Calculated properties

According to rev-vdW-DF2, AlI3 adsorbed on Al-terminated Al3Ti(110) precovered with 3.6 CH3CH(CH3)O per nm² (1.4 nm² cell) (remark: this method missed its lab check on clean surfaces; the layer rearranges into a higher form than its reference, and a lower one may exist; an adsorbed state may be short-lived; it may split as it lands) has an adsorption energy E_ads (negative = bound) of -0.99 eV and an adsorption energy relative to that on the clean surface (positive = destabilized) of 1.44 eV.

At the optB88-vdW//rev-vdW-DF2 level, Si2Cl6 adsorbed on Co/Si-terminated CoSi(100) precovered with 3.4 CO per nm² (1.17 nm² cell) (remark: the same calculation in rev-vdW-DF2 missed its lab check on clean surfaces) shows an adsorption energy E_ads (negative = bound) of -1.22 eV.

According to rev-vdW-DF2//r²SCAN+rVV10, EtOH adsorbed on GaN(10-10), with one OH on each top Ga and one H on each top N (coverage 1.01 per nm², intact) (remark: not checked against measurements) has an adsorption energy (negative if bound) of -0.73 eV.

At the optB88-vdW//rev-vdW-DF2 level, MeCp-precovered Ru(0001) (1.9 ligands/nm²) with adsorbed (CH₃)₂NNH₂ (1.59 nm² cell) (remark: the same calculation in rev-vdW-DF2 missed its lab check on clean surfaces) shows an adsorption energy E_ads (negative = bound) of -1.32 eV.

At the r²SCAN+rVV10 level, NH₂ on fluorinated MgO(111) carrying 13.1 bridge-bonded F per nm² (coverage 1.09 per nm², intact) (remark: not checked against measurements) shows an adsorption energy (negative if bound) of -0.13 eV.

At the rev-vdW-DF2 level, Al(CH3CH(CH2)CH3)2(Me-amd) adsorbed on Al/Cu-terminated η2-CuAl(001) (axes b < c < a) (Me-amd: N,N'-dimethylacetamidinate) (remark: this method missed its lab check; some starts fell apart, so it may be short-lived) shows an adsorption energy E_ads (negative = bound) of -2.01 eV and a ΔE_f [Al(s), CH₄(g), NH₃(g), H₂(g) reference] of 6.43 eV.

According to rev-vdW-DF2, RhCp(CO)2 adsorbed on Rh(211) precovered with 7.9 O per nm² (1.78 nm² cell) (remark: this method missed its lab check on clean surfaces; the layer rearranges into a higher form than its reference, and a lower one may exist; an adsorbate's ring lies on the surface, and has nearly left its metal) has an adsorption energy E_ads (negative = bound) of -2.14 eV.

According to rev-vdW-DF2, Al(CH₃)₂Cl adsorbed on Al-terminated γ-TiAl(110) precovered with 6.6 I per nm² (1.37 nm² cell) (remark: this method missed its lab check on clean surfaces; the surface itself rearranges; the layer rearranges into a higher form than its reference, and a lower one may exist; an adsorbed state may be short-lived; may include a further rebuilding of the surface) has an adsorption energy E_ads (negative = bound) of -0.87 eV.

At the rev-vdW-DF2 level, AlH3(N(CH3)3) adsorbed on Al/Sc-terminated Al3Sc(111) precovered with 3.4 N(CH3)2 per nm² (1.16 nm² cell) (remark: this method missed its lab check on clean surfaces; the layer rearranges into a higher form than its reference, and a lower one may exist; an adsorbed state may be short-lived) shows an adsorption energy E_ads (negative = bound) of -0.52 eV.

According to rev-vdW-DF2//r²SCAN+rVV10, adsorbed HBr on α-quartz SiO₂(0001) carrying 9.7 F per square nanometre (coverage 0.70 per nm², intact) (remark: not checked against measurements) has an adsorption energy (negative if bound) of -0.15 eV.

According to r²SCAN+rVV10//rev-vdW-DF2, SiHCl₃ on Si-terminated C54 TiSi₂(111) with preadsorbed C₆H₆ (1.7 nm⁻²) (1.82 nm² cell) (remark: the same calculation in rev-vdW-DF2 missed its lab check on clean surfaces; an adsorbed state may be short-lived) has an adsorption energy E_ads (negative = bound) of -0.48 eV.

At the optB88-vdW//rev-vdW-DF2 level, atomic Cl adsorbed on Si-terminated Mo3Si(110) precovered with 14.8 N per nm² (1.35 nm² cell) (remark: the same calculation in rev-vdW-DF2 missed its lab check on clean surfaces; the surface itself rearranges; the layer rearranges into a lower form than its reference; the layer has a lower arrangement that the search missed; may include a further rebuilding of the surface) shows an adsorption energy E_ads (negative = bound) of -4.03 eV.

According to optB88-vdW//rev-vdW-DF2, HCN adsorbed on Ir(111) precovered with 3.9 N per nm² (1.03 nm² cell) (remark: the same calculation in rev-vdW-DF2 missed its lab check on clean surfaces) has an adsorption energy E_ads (negative = bound) of -1.04 eV and an adsorption energy relative to that on the clean surface (positive = destabilized) of 0.24 eV.

At the optB88-vdW//rev-vdW-DF2 level, NiCl₂ on Al/Ni-terminated NiAl(110) with 22.4 preadsorbed Ni atoms per nm² (0.94 nm² cell) (remark: the same calculation in rev-vdW-DF2 missed its lab check on clean surfaces; the surface itself rearranges; the layer rearranges into a higher form than its reference, and a lower one may exist; an adsorbed state may be short-lived) shows an adsorption energy E_ads (negative = bound) of -4.17 eV and an adsorption energy relative to that on the clean surface (positive = destabilized) of -1.08 eV.

At the rev-vdW-DF2 level, trimethylsilyldimethylamine adsorbed on unpassivated copper (110) (coverage 0.93 per nm², intact) (remark: the same calculation in r2SCAN+rVV10 missed its lab check) shows an adsorption energy (negative if bound) of -1.01 eV.

At the optB88-vdW//rev-vdW-DF2 level, Si₂H₆ on the Si-precovered (9.6 atoms nm⁻²), Si-terminated tetragonal WSi₂(112) surface (1.24 nm² cell) (remark: the same calculation in rev-vdW-DF2 missed its lab check on clean surfaces; the surface itself rearranges) shows an adsorption energy E_ads (negative = bound) of -0.71 eV and an adsorption energy relative to that on the clean surface (positive = destabilized) of -0.24 eV.